Relaxed structures from a DFT study of N on O's site next to P on Ge's site in GeO2 (P3121)

They can include metastable forms, forms that only their symmetry keeps from distorting, and reference structures, such as a clean host or a free molecule. Many lattices were held, and may come from another functional. Learned potentials proposed many of the starting structures, and made any amorphous part.

A supercell with the defect (23 Ge, 1 N, 47 O and 1 P atoms), relaxed in r2SCAN:
72
Lattice="0 -8.6383 -5.6746 0 8.6383 -5.6746 9.9746 0 5.6746" pbc="T T T"
Ge 2.306 0.009 -9.435
O 1.268 -1.3 -8.935
O 0.733 -3.92 -8.067
O 3.326 0.424 -8.058
Ge 1.378 -2.379 -7.562
Ge 3.847 2.001 -7.526
O 3.034 -2.637 -7.075
O 0.498 1.678 -7.049
O 5.517 1.868 -6.945
O 5.523 -1.753 -6.232
O 0.551 -1.708 -6.168
O 2.971 2.636 -6.16
O 0.543 6.913 -6.153
Ge 3.875 -1.953 -5.698
Ge 1.316 2.356 -5.66
Ge 1.334 -6.261 -5.647
P 6.274 2.329 -5.631
O 5.712 3.765 -5.283
O 0.728 -4.702 -5.152
O 3.228 -0.407 -5.201
O 8.263 -0.37 -5.179
O 0.677 3.892 -5.143
N 6.125 1.409 -4.404
O 3.8 5.586 -4.35
O 3.711 -2.991 -4.296
O 8.667 -2.998 -4.283
O 1.2 1.295 -4.273
O 1.272 -7.311 -4.247
Ge 7.166 0.102 -3.869
Ge 4.763 -4.285 -3.782
Ge 2.243 -0.026 -3.803
Ge 4.785 4.25 -3.831
O 1.208 -1.329 -3.274
O 6.215 -1.289 -3.341
O 3.68 3.029 -3.275
O 8.709 3.018 -3.269
O 3.74 -5.6 -3.249
O 5.843 4.659 -2.5
O 0.772 -3.924 -2.375
O 5.776 -3.881 -2.421
O 3.217 0.385 -2.406
O 8.174 0.405 -2.438
Ge 6.405 -2.317 -1.951
Ge 1.384 -2.368 -1.871
Ge 3.841 1.937 -1.913
Ge 8.82 1.925 -1.903
Ge 6.385 6.228 -1.935
Ge 8.716 -6.678 -1.839
O 3.049 -2.588 -1.395
O 8.04 -2.593 -1.394
O 5.481 1.697 -1.38
O 8.033 6.031 -1.395
O 0.363 1.713 -1.27
O 7.729 -6.027 -0.502
O 5.565 -1.684 -0.541
O 2.961 2.602 -0.55
O 7.99 2.593 -0.504
Ge 3.92 -1.938 -0.022
Ge 8.866 -1.935 0.003
Ge 6.333 2.37 -0.008
Ge 8.848 6.71 0.011
O 3.298 -0.403 0.531
O 8.256 -0.377 0.516
O 5.71 3.925 0.48
O 8.695 -2.99 1.394
O 6.177 1.314 1.386
Ge 9.73 -4.296 1.925
Ge 7.212 -0.006 1.871
Ge 9.678 4.324 1.921
O 6.201 -1.342 2.36
O 8.612 3.05 2.474
O 8.135 0.412 3.303

A supercell with the defect (23 Ge, 1 N, 47 O and 1 P atoms), relaxed in HSE06:
72
Lattice="0 -8.6383 -5.6746 0 8.6383 -5.6746 9.9746 0 5.6746" pbc="T T T"
Ge 2.315 0.004 -9.433
O 1.286 -1.292 -8.919
O 0.726 -3.898 -8.085
O 3.322 0.44 -8.07
Ge 1.368 -2.375 -7.561
Ge 3.84 2.001 -7.525
O 3.006 -2.639 -7.057
O 0.473 1.685 -7.037
O 5.494 1.864 -6.932
O 5.497 -1.779 -6.248
O 0.526 -1.718 -6.186
O 2.946 2.62 -6.179
O 0.518 6.904 -6.171
Ge 3.866 -1.976 -5.697
Ge 1.307 2.343 -5.663
Ge 1.332 -6.273 -5.647
P 6.268 2.318 -5.632
O 5.713 3.748 -5.272
O 3.229 -0.444 -5.186
O 8.255 -0.397 -5.166
O 0.742 -4.728 -5.131
O 0.677 3.863 -5.126
N 6.139 1.392 -4.412
O 3.819 5.57 -4.368
O 1.293 -7.329 -4.265
O 3.728 -3.018 -4.311
O 8.683 -3.015 -4.304
O 1.217 1.273 -4.295
Ge 7.17 0.093 -3.868
Ge 4.772 -4.296 -3.781
Ge 2.25 -0.033 -3.807
Ge 4.793 4.247 -3.834
O 1.224 -1.32 -3.259
O 6.23 -1.285 -3.326
O 3.704 3.033 -3.266
O 8.728 3.026 -3.257
O 3.759 -5.597 -3.232
O 8.174 0.421 -2.455
O 5.844 4.677 -2.519
O 0.765 -3.903 -2.389
O 5.774 -3.864 -2.435
O 3.22 0.402 -2.429
Ge 1.373 -2.363 -1.872
Ge 6.396 -2.315 -1.949
Ge 3.836 1.938 -1.919
Ge 8.812 1.928 -1.908
Ge 6.379 6.229 -1.935
Ge 8.711 -6.671 -1.839
O 3.022 -2.58 -1.377
O 8.016 -2.581 -1.379
O 5.458 1.703 -1.364
O 8.011 6.04 -1.382
O 0.338 1.723 -1.249
O 5.538 -1.695 -0.559
O 2.937 2.587 -0.576
O 7.71 -6.035 -0.521
O 7.966 2.578 -0.526
Ge 3.912 -1.949 -0.023
Ge 8.858 -1.944 0.002
Ge 6.328 2.354 -0.009
Ge 8.84 6.701 0.008
O 8.254 -0.405 0.537
O 5.715 3.894 0.501
O 3.3 -0.43 0.55
O 8.714 -3.011 1.372
O 6.195 1.294 1.369
Ge 9.739 -4.301 1.921
Ge 7.218 -0.01 1.876
Ge 9.682 4.322 1.917
O 6.216 -1.331 2.38
O 8.63 3.06 2.49
O 8.137 0.434 3.289

A supercell with the defect (23 Ge, 1 N, 47 O and 1 P atoms), relaxed in PBEsol:
72
Lattice="0 -8.6383 -5.6746 0 8.6383 -5.6746 9.9746 0 5.6746" pbc="T T T"
Ge 2.309 0.011 -9.434
O 1.258 -1.3 -8.945
O 0.733 -3.925 -8.058
O 3.326 0.416 -8.046
Ge 1.376 -2.374 -7.561
Ge 3.843 2.004 -7.526
O 3.041 -2.64 -7.085
O 0.505 1.673 -7.058
O 5.523 1.865 -6.955
O 0.559 -1.697 -6.158
O 5.532 -1.748 -6.22
O 2.976 2.646 -6.151
O 0.551 6.925 -6.144
Ge 3.875 -1.956 -5.697
Ge 1.313 2.357 -5.66
Ge 1.34 -6.26 -5.647
P 6.276 2.334 -5.629
O 5.711 3.783 -5.292
O 0.735 -4.692 -5.161
O 3.233 -0.398 -5.209
O 8.259 -0.356 -5.188
O 0.679 3.906 -5.154
N 6.118 1.42 -4.384
O 3.702 -2.991 -4.288
O 8.659 -2.988 -4.274
O 1.194 1.3 -4.263
O 3.79 5.594 -4.338
O 1.264 -7.306 -4.238
Ge 7.164 0.104 -3.866
Ge 4.767 -4.285 -3.782
Ge 2.245 -0.025 -3.804
Ge 4.786 4.255 -3.827
O 3.733 -5.604 -3.26
O 1.199 -1.33 -3.284
O 6.203 -1.291 -3.35
O 3.671 3.03 -3.281
O 8.703 3.014 -3.281
O 5.848 4.651 -2.489
O 0.771 -3.93 -2.365
O 5.779 -3.887 -2.411
O 3.221 0.376 -2.397
O 8.175 0.395 -2.428
Ge 6.405 -2.313 -1.95
Ge 1.381 -2.363 -1.871
Ge 3.845 1.938 -1.914
Ge 8.818 1.927 -1.904
Ge 6.388 6.231 -1.933
Ge 8.723 -6.673 -1.842
O 3.055 -2.59 -1.404
O 8.05 -2.593 -1.404
O 5.494 1.69 -1.389
O 8.044 6.029 -1.404
O 0.378 1.708 -1.282
O 7.743 -6.017 -0.496
O 5.573 -1.677 -0.53
O 2.976 2.608 -0.539
O 7.999 2.6 -0.495
Ge 3.92 -1.937 -0.021
Ge 8.866 -1.932 0.003
Ge 6.335 2.368 -0.006
Ge 8.847 6.716 0.011
O 3.303 -0.39 0.523
O 8.259 -0.365 0.51
O 5.715 3.935 0.472
O 8.687 -2.988 1.4
O 6.17 1.319 1.398
Ge 9.733 -4.296 1.923
Ge 7.215 -0.004 1.875
Ge 9.68 4.33 1.919
O 6.194 -1.343 2.353
O 8.606 3.049 2.462
O 8.141 0.405 3.314

A supercell with the defect (23 Ge, 1 N, 47 O and 1 P atoms), relaxed in RPBE:
72
Lattice="0 -8.6383 -5.6746 0 8.6383 -5.6746 9.9746 0 5.6746" pbc="T T T"
Ge 2.3 0.015 -9.432
O 1.23 -1.303 -8.955
O 0.751 -3.955 -8.05
O 3.343 0.393 -8.036
Ge 1.386 -2.383 -7.562
Ge 3.857 2 -7.526
O 3.069 -2.644 -7.1
O 0.533 1.652 -7.062
O 5.555 -1.707 -6.206
O 0.581 -1.68 -6.147
O 3.004 2.671 -6.14
O 0.577 6.943 -6.129
Ge 3.881 -1.928 -5.697
Ge 1.326 2.376 -5.658
Ge 1.351 -6.246 -5.646
P 6.292 2.35 -5.627
O 5.725 3.811 -5.302
O 0.73 -4.663 -5.181
O 3.235 -0.356 -5.212
O 8.278 -0.323 -5.192
O 0.691 3.945 -5.171
N 6.099 1.44 -4.376
O 3.668 -2.974 -4.283
O 8.633 -2.978 -4.261
O 3.757 5.603 -4.328
O 1.239 -7.291 -4.222
O 1.166 1.326 -4.241
Ge 7.155 0.113 -3.864
Ge 4.749 -4.277 -3.788
Ge 2.226 -0.013 -3.795
Ge 4.773 4.258 -3.826
O 6.171 -1.287 -3.358
O 3.703 -5.607 -3.273
O 1.163 -1.327 -3.288
O 3.642 3.028 -3.284
O 8.68 3.003 -3.291
O 5.85 4.633 -2.475
O 0.781 -3.956 -2.362
O 5.782 -3.907 -2.408
O 3.222 0.356 -2.377
O 8.182 0.37 -2.412
Ge 6.411 -2.319 -1.954
Ge 1.387 -2.372 -1.872
Ge 3.854 1.933 -1.906
Ge 8.831 1.917 -1.899
Ge 6.393 6.231 -1.929
Ge 8.741 -6.686 -1.84
O 3.078 -2.607 -1.42
O 8.071 -2.61 -1.418
O 5.519 1.672 -1.396
O 8.064 6.015 -1.409
O 5.56 -6.775 -1.296
O 0.415 1.686 -1.3
O 7.776 -6 -0.474
O 5.596 -1.661 -0.516
O 3.007 2.636 -0.516
O 8.026 2.628 -0.482
Ge 3.925 -1.924 -0.023
Ge 8.871 -1.919 0.001
Ge 6.346 2.388 -0.005
Ge 8.857 6.731 0.015
O 3.307 -0.358 0.51
O 8.266 -0.334 0.498
O 5.718 3.971 0.454
O 8.652 -2.98 1.407
O 6.149 1.34 1.416
Ge 9.717 -4.294 1.92
Ge 7.205 0.002 1.875
Ge 9.673 4.332 1.918
O 6.165 -1.341 2.346
O 8.588 3.039 2.45
O 8.157 0.377 3.324
